DFT results

We ran RPBE on rescaled PBEsol geometries on a free-standing 0.64 nm thick (10-10) film of Co [P63/mmc] (6 atomic layers, both faces Co-terminated and cut 0.71 Å above the next layer, 300 K, current along [0001]) (remark: not checked against measurements) and found that its ballistic conductance normalised to width is 7.59 G₀/nm, its ballistic conductance per unit cross-sectional area is 0.900 ×10¹⁵ S/m², its bulk-normalized ballistic conductance per area is 0.674, its σ/σ_bulk (same constant τ) is 0.666 and its majority-spin ballistic conductance fraction G_maj/(G_maj + G_min) is 47 %.

We ran HSE06 on r2SCAN geometries on an O atom (bonded to 3 In and 1 Zn; 2.54 Å from the defect) at an O vacancy holding two H (charge +2; as one H on metal and a hydroxyl; the missing O was bonded to 3 In; nearest metals In at 1.8 Å, In at 2.5 Å, In at 2.7 Å, Zn at 3.3 Å and In at 3.5 Å) in amorphous In-Ga-Zn oxide (In:Ga:Zn = 3:1:1) (remark: such values missed their lab check; a learned potential made the glass) and found that its oxygen-17 quadrupolar coupling C_Q is 4.43 MHz.

We ran r2SCAN+rVV10 on the etch step HBr(g) → Br (on 1 In) + H (on 1 As) (HBr splitting its H-Br bond, starting over In and As) on clean (110) surface of InAs (cell area 1.57 nm²) and found that its difference in zero-point energy between the transition state and the adsorbed state (TS minus adsorbed) is -0.08 eV, its difference in zero-point vibrational energy between the transition state and the separated reactants is -0.05 eV, its ZPVE correction to the adsorption energy before reaction is 0.03 eV and its zero-point correction to ΔE_r, infinitely separated reactants to product is 0.06 eV.

When the gas-phase reaction NI → N + I is calculated with CCSD(T)//PBE0-D3(BJ) (remark: not checked against measurements), the BDE_298 is 148.1 kJ/mol.

When boron interstitial at the coincident-site interface joining the tetragonal polymorph of MoSi₂(110) to the N-terminated TiN(111) face (1 solute per 0.71 nm², 4:9 surface unit cell match, twist angle 0.1°, TiN strain 0.9% and 0.6%) is calculated with DFT-PBEsol (remark: not checked against measurements; an idealized interface, with no sites tried inside the TiN), the interstitial segregation energy from bulk MoSi₂ at the lowest-energy segregation site (negative if exothermic) is -2.96 eV.

We ran HSE06 ΔSCF on r2SCAN geometries on a Ga atom (neighbours O at 1.84, 1.84 and 1.88 Å; H at 1.59 Å; nearest metal Ga at 3.00 Å; 1.59 Å from the defect) at an O vacancy holding two H (charge 0; as two H on metals; the missing O was bonded to 2 In, 1 Ga and 1 Zn; nearest metals Zn at 1.9 Å, Ga at 2.1 Å, In at 2.5 Å, In at 3.1 Å and In at 3.6 Å) in amorphous In-Ga-Zn oxide (In:Ga:Zn = 3:2:1) (remark: not checked against measurements; a learned potential made the glass) and found that its ΔBE(Ga 2p) relative to the Ga mean in the defect-free film is -0.16 eV.

We ran PBE0-D3(BJ)//ωB97X-D3(BJ) on the Sn + O dissociation channel of the isolated SnO molecule (remark: not checked against measurements; an atom's spin-orbit lowering may be too small) and found that its bond strength (BDE, 0 K) is 5.14 eV.

We ran DFT-r2SCAN on a free-standing (112) slab, 1.09 nm thick, of TaP (tantalum phosphide) [I4₁md] (10-atomic-layer slab, asymmetrically terminated, topmost layer Ta, 300 K, J ∥ [11̄0]) (remark: not checked against measurements; magnetic here, unlike the bulk, perhaps spuriously; functionals differ widely on its moments) and found that its ballistic conductance per unit width at E − E_F = -0.2 eV is 1.17 G₀/nm, its ballistic conductance per unit width at E − E_F = -0.1 eV is 1.92 G₀/nm, its ballistic conductance per unit width at E − E_F = +0.1 eV is 2.34 G₀/nm and its ballistic conductance per unit width at E − E_F = +0.2 eV is 2.84 G₀/nm.